Calculated properties

We ran DFT (PBEsol) on a film, in (0001) orientation, of Mo-Ru compound MoRu₂ (~13 Å thick, outermost Ru replaced by Ni) and found that its average distance from each atom to its closest neighbor is 2.568 Å, its height difference Δz between the highest and lowest atoms is 10.40 Å and its nearest-neighbour separation between a substitutional atom and the host film is 2.518 Å. We ran r2SCAN meta-GGA on osmium substituting for iridium in tantalum iridium silicide (TaIrSi) (F-43m) (1 of 16 replaced) and found that its energy of substitution is 1.69 eV. When B2 cobalt aluminide (Pm-3m) is calculated with DFT (PBEsol), the density of electronic states g(E) within roughly 0.4 eV on either side of the Fermi level is 0.502 states/eV per atom, the polycrystalline shear modulus in the Voigt-Reuss-Hill approximation is 124.7 GPa, the polycrystalline Young's modulus (Hill) is 308.1 GPa, the single-crystal elastic constant C11 is 316.2 GPa, the single-crystal elastic constant C12 is 133.2 GPa and the single-crystal elastic constant C44 is 153.3 GPa. Measurements on it find a Young's modulus of 300 GPa (B2, 250 K). We ran DFT-LDA on Sr2Zn2GeSn (P-6m2) and found that its density of electronic states g(E) within roughly 0.2 eV on either side of the Fermi level is 0.293 states/eV per atom. When Si substituting for Al in RuFeAl2 (Fm-3m) (1 in 16) is calculated with r2SCAN meta-GGA (remark: doubtful: the cells may differ in a second way, such as a distortion that only some of them made, so their differences needn't come from the stated change), the density of electronic states g(E) within roughly 0.4 eV on either side of the Fermi level is 0.424 states/eV per atom, the spin polarization near the Fermi level is -17.24 %, the net spin magnetic moment per cell is 7.452 μB and the maximum site-projected spin moment is 2.383 μB. We ran r²SCAN+D3(BJ) on a nanosheet of titanium telluride (TiTe₅) (Cmcm) (1L) and found that its average distance from each atom to its closest neighbor is 2.827 Å, its height difference Δz between the highest and lowest atoms is 5.035 Å, its lattice parameter a is 3.891 Å and its lattice constant b is 13.71 Å. We ran N12 on a nanosheet of NbMo₂Se₄Te₂ (Cm) (number of layers: 2) and found that its work function Φ is 4.93 eV. When a sheet of Ti3Te2 (I4/mmm) (3 layers) is calculated with rVV10, the theoretical band gap E_g is 0.00 eV. When a film, in (001) orientation, of Sc-Pd-Ga compound ScPdGa (~8 Å thick, outermost Ga replaced by Al) is calculated with DFT (PBEsol), the average distance from each atom to its closest neighbor is 2.555 Å, the height difference Δz between the highest and lowest atoms is 6.425 Å and the nearest-neighbour separation between a substitutional atom and the host film is 2.455 Å. We ran r²SCAN+SOC on a (110) slab of Zr-Au-Ga compound ZrAuGa (F-43m) (17.6 Å thick layer) and found that its theoretical band gap E_g is 0.00 eV. We ran HSE06 hybrid DFT on neutral oxygen at an interstitial site in Ga₂AlP₂As (Pmm2) (pure-element reservoirs, 24-atom supercell) (remark: doubtful: it includes the strain energy of another functional's geometry) and found that its formation energy is -1.10 eV. We ran MACE-MPA-0 (machine-learned potential) on the (110) surface of IrInO4 (I41md) (4.6 Å film) and found that its γ_surf is 0.93 J/m².